Simulation summary

At the r2SCAN+rVV10 level, zinc blende GaN doped with 12.5% Sc on the cation sites (0 GPa, Ga42Sc6N48 quasirandom supercell, single configuration) shows an effective number of nearest neighbors of Ga of 4.0, an average bond length of Ga of 1.951 Å, an effective number of nearest neighbors of Sc of 4.0, an average bond length of Sc of 2.063 Å, an effective number of nearest neighbors of N of 4.0 and an average bond length of N of 1.961 Å. According to ωB97X-D3(BJ), gaseous WCpH2⁺ (triplet, cation of: (cyclopentadienyl)dihydridotungsten) has a min. W-C distance (centre to ligand) of 2.258 Å, a longest W(center)–C(ligand) distance of 2.429 Å, a min. W-H distance (centre to ligand) of 1.683 Å, a longest W(center)–H(ligand) distance of 1.764 Å, a θ_min(Cp–W–H) of 95 deg and a largest cyclopentadienyl–W–H angle of 159 deg. At the r2SCAN+rVV10 level, the etch step (*O)SiF3 + HCl(g) → *OH + SiClF3(g) (HCl breaking the last Si-O back bond; once the site has reacted with 1 HF) on (0001)-oriented α-quartz (SiO2) with surface fluorine at an areal density of 9.7 atoms/nm² (cell area 1.44 nm²) (remark: one edge is a state of the slab's back) shows a bottom of the slab's unoccupied states relative to vacuum at the end of the step, with any evolved gas removed of -2.67 eV. At the DD-r2SCAN level, Ga on Si's site next to interstitial C in diamond cubic Si in Fd-3m (in its lowest form at each charge) shows a lowest principal value of the defect elastic dipole, q = -1, Fermi energy at the valence-band maximum (expansion positive) of -6.0 eV, an intermediate principal double-force moment of the defect (elastic dipole, positive = expansive), charge -1, Fermi level at the top of the valence band of 6.5 eV and a maximum principal elastic dipole, charge -1, EF − E_VBM = 0 (positive for expansion) of 17.9 eV. According to RPBE, an interstitial hydrogen atom at the commensurate interface between tetragonal WSi2(110) and the Ta-terminated (0001) surface of WC-type TaN (A = 0.71 nm² per solute, coincidence lattice of 4:9 surface meshes, azimuthal rotation 0.2°, TaN strained by 3.1% and 2.3%) (remark: the same calculation in r2SCAN missed its lab check; an idealized interface, with no sites tried inside the TaN; the conductor would break within itself first) has a solute-induced change in the work of separation per solute atom in the Rice-Wang model, solute on the TaN side after fracture (negative = embrittling) of -1.47 eV. At the optB88-vdW//rev-vdW-DF2 level, RhF6/RhAl(110) with mixed Al/Rh termination (remark: the same calculation in rev-vdW-DF2 missed its lab check on binding energies; some starts fell apart, so it may be short-lived) shows a G_ads (harmonic), 10 Pa, 200 °C of -4.58 eV, a G_ads (harmonic), 10 Pa, 300 °C of -4.35 eV and a G_ads (harmonic), 10 Pa, 400 °C of -4.12 eV. According to CCSD(T)//PBE0-D3(BJ), the gas-phase reaction CH2F2 → CHF + HF (remark: the same calculation in ωB97M-V missed its lab check on main-group barriers) has a one-step enthalpy of activation, 298 K of 328.6 kJ mol⁻¹. According to DFT (r2SCAN), lithium niobate in No. 161 (LiNbO3-type, equibiaxial tensile strain in the (0001) plane, relaxed along the plane normal) has an ε⊥ at biaxial strain ε∥ = 0.8% of -0.4 %, an ε⊥ at biaxial strain ε∥ = 2% of -1.0 % and an ε⊥ at biaxial strain ε∥ = 4% of -1.9 %. At the PBE0-D3(BJ)/SMD//B3LYP-D4 level, aqueous acid attack by H3O⁺ on cluster-modeled GeO2 (Ge(OH)3-OGeH3) with hydrolytic Ge-O bond rupture (associative pathway, 3 additional explicit waters, etchant concentration 1 mol/L) (remark: this method missed its lab check; probably too high, as the hydronium must stay beside the bond) shows a G(reactant complex) − G(separated reactants) at 25 °C of 26.1 kJ mol⁻¹, a ΔG_TS1 referenced to the separate reactants (Ge–O bond making and H transfer, T = 25 °C) of 39.6 kJ mol⁻¹, a ΔG of the adduct intermediate with respect to the separate reactants at 25 °C of 38.6 kJ mol⁻¹, a relative Gibbs energy of TS2 at 25 °C (Ge-O cleavage and 2 H transfers, separated reactants set to zero) of 52.5 kJ mol⁻¹ and a G(product complex) − G(separated reactants) at 25 °C of 26.8 kJ mol⁻¹. According to r2SCAN+rVV10, a free-standing (0001) film of 2 cation layers cut from wurtzite (P63mc) ZnO (2×2 cell, with 2 × (OH⁻ added on the positive face and H⁺ added on the negative face) per 36 Å² cell) (remark: not checked against measurements) has a ⟨dM–O⟩ for μ_3-O at the negative polar surface of 1.90 Å, an average net Bader charge of O with 3 cation neighbors at the P− surface of -1.24 e, an avg. OH–cation bond length (CN 3, negative polar face) of 2.06 Å and a mean Bader charge of μ_3-OH on the face at the negative end of the polarization of -0.65 e. According to DFT (PBEsol), the solute Pb on the (100) surface of Cu in Fm-3m (unreconstructed, with the step along [011], on the vicinal (9 -1 1) surface with terraces 11.4 Å wide, one Pb per 7.6 Å of step, with Pb in place of a top-layer Cu atom in the terrace's middle) has a z − z(unrelaxed terrace) of 0.81 Å and a minimum Pb-Cu distance of 2.70 Å. At the r2SCAN on r2SCAN+rVV10 geometries level, an N atom (bonded to 2 C and Zr; one of 4 alike) of gaseous tetrakis(dimethylamido)zirconium (Zr(NMe2)4) (gas phase, single molecule) shows a net Bader charge of the nitrogen atom in the ground state of -1.30 e and a q_Bader(N) with the core hole (hole charge included) of -1.21 e. According to hybrid DFT (HSE06), N on O's site in amorphous In-Ga oxide (In:Ga = 3:1) (at an O site originally bonded to In at 2.15 Å, In at 2.16 Å, In at 2.17 Å, In at 2.21 Å, Fermi level at the conduction band minimum, against ½N2 and ½O2) (remark: a learned potential made the glass; not checked against measurements, and a related check on crystals missed; one site in one model) has an E_form, charge state -1 of 3.85 eV. According to PBEsol ΔSCF on r2SCAN+rVV10 geometries, a surface Mo atom (bonded to 2 O and 10 Mo, and to O of the adsorbate; 1.1 Å below the adsorbate-free surface's top heavy atom) beside intact adsorbed BuOH on Mo(110) surface with a 1/2 ML (2×1) oxygen overlayer in threefold sites (surface concentration Γ = 0.89 nm⁻²) (remark: its lab check passed, but had no case like this) has an EB(Mo 3d5/2) (EF = 0, calibrated to one experimental line) of 228.30 eV and a Mo 3d5/2 CLS relative to the substrate component of 0.41 eV. According to rev-vdW-DF2, a supported Ru cluster (5 atoms) on clean TiO2(110) in the rutile structure (lowest-lying isomer found, unreacted with the support) (remark: the same calculation in r2SCAN+rVV10 missed its lab check; depends on the slab's thickness) has an energy gain per atom on clustering of isolated adatoms (positive if clustering is favourable) of 2.00 eV, an energy to remove one atom from the cluster as an isolated adatom of 2.88 eV, a formation energy per atom with respect to bulk metal of 2.41 eV, an average binding energy per atom of the supported cluster, free-atom reference (positive = bound) of 4.75 eV and a fragmentation energy into adsorbed clusters of 3 and 2 atoms of 3.05 eV. According to transition-state theory on HSE06-D3(BJ)//r2SCAN+rVV10, the reaction Ru(PhEt)(Et-chd) → RuC8H12* + C8H10* (Ru(PhEt)(Et-chd) = (1-ethyl-1,4-cyclohexadiene)(ethylbenzene)ruthenium) on amorphous Ta2O5 with 4.7 OH/nm² (cell footprint 1.27 nm², gas pressure set to 10 Pa) (remark: r2SCAN+rVV10 missed its lab check on sticking probabilities; a by-product's leaving isn't counted; a lower path may exist; crowded by its periodic images; one patch of a glass that a learned potential made; the product can fall back, so it assumes a further step that takes 1 s; the saddle may be that of another motion; the slab has a lower form; with estimated vibrations) has a log10 of the net rate per site in s⁻¹ at 150 °C, ignoring competing reactions of -15.5, a log10 of the net rate per site in s⁻¹ at 250 °C, ignoring competing reactions of -12.8, a log10 of the net rate per site in s⁻¹ at 350 °C, ignoring competing reactions of -12.6 and a log10 of the net rate per site in s⁻¹ at 450 °C, ignoring competing reactions of -13.0.